DFT results

Within HSE06 hybrid DFT, the In2 Se3 Te1 Zn1(001) surface (space group P1, triclinic) (top layer a half-occupied layer of In, then Te, from the bulk band edges) is found to have an IP of 5.69 eV.
the ordered CuIn0.5Ga0.5Se2(101) surface (space group I-4, tetragonal) (top layer Se, then Ga, from the bulk band edges) was studied in r2SCAN meta-GGA, where its IP equals 5.16 eV.
the La2 S5 Sn1(010) surface (space group Pbam, orthorhombic) (top layer a half-occupied layer of SnS, then S, from the bulk band edges) was studied in HSE06 hybrid DFT, where its IP equals 5.40 eV.
the Ca1 O2(10-1) surface (space group C2/c, monoclinic) (top layer O, then Ca, from the bulk band edges) was studied in r2SCAN meta-GGA, where its IP equals 5.33 eV.
Within HSE06 hybrid DFT, the Ge1 Hf1 O6 Sr2(001) surface (space group P4/mmm, tetragonal) (top layer HfO2, then SrO, from the bulk band edges) is found to have an IP of 6.01 eV.
The (11-20) surface of GdInO3 (space group P63cm) (ending in O over 2 O, 3 In, 2 O, O and Gd6O6, from the bulk band edges) was studied in r2SCAN meta-GGA, where its IP equals 5.89 eV.
the ordered Cd0.5Zn0.5Te(010) surface (space group Cm, monoclinic) (top layer CdZnTe2, then CdZnTe2, from the bulk band edges) was studied in HSE06 hybrid DFT, where its IP equals 5.58 eV.
Within HSE06 hybrid DFT, the half-Heusler TiPtSn(110) surface (top layer TiPtSn, then TiPtSn, from the bulk band edges) is found to have an IP of 4.87 eV.
Within HSE06 hybrid DFT, the Cs5 Fe1 O4(010) surface (space group P21/c, monoclinic) (top layer Cs, then Cs and Cs, from the bulk band edges) (remark: The ionisation energy lies outside the usual range, so it may be wrong) is found to have an IP of 2.21 eV.
Within r2SCAN meta-GGA, the MgH4C4O6(111) surface (space group C2/c, monoclinic) (top layer a half-occupied layer of H, then O, from the bulk band edges) is found to have an IP of 7.54 eV.
The (11-20) surface of Sr4RhO6 (space group R-3c) (ending in 2 Sr over 2 O, from the bulk band edges) was studied in r2SCAN meta-GGA, where its IP equals 2.85 eV.
Within HSE06 hybrid DFT, the F1 Tl1(001) surface (space group Pbcm, orthorhombic) (top layer F1 Tl1, then F1 Tl1, from the bulk band edges) is found to have an IP of 6.22 eV.
Within r2SCAN+U, the Cu1 F6 Mo1(010) surface (space group P-1, triclinic) (top layer F, then F and F, from the bulk band edges) is found to have an IP of 7.57 eV.
Within r2SCAN+U, the Cr1 Ni1 O4(110) surface (space group Cmcm, orthorhombic) (top layer O, then Cr and 2 O, from the bulk band edges) is found to have an IP of 9.40 eV.
Within HSE06 hybrid DFT, the C10H8CdCl2N2(021) surface (space group Pban, orthorhombic) (top layer a half-occupied layer of H, then 2 C, from the bulk band edges) is found to have an IP of 7.27 eV.
the tetragonal Rb2KScF6(001) surface (top layer F, then 2 Rb, from the bulk band edges) was studied in HSE06 hybrid DFT, where its IP equals 8.49 eV.